Crystal, System, Functional, Remark, "top-minus-bottom electron barrier asymmetry at D = 0, expressed as a voltage [V]"
a shorted capacitor of polar (Pca21) Hf0.5Zr0.5O2 (001) between W(110) electrodes, "8 cation planes thick, ordered alloy, bcc W strained to fit the film, abrupt single-domain model, polarization counted from cubic fluorite, with Ta in place of all the outermost cations and 1/2 O added for each outermost cation at its top interface", LDA on r2SCAN+rVV10 geometries, "not checked against measurements; such voltages were far off in lab checks, mostly with the wrong sign", -0.14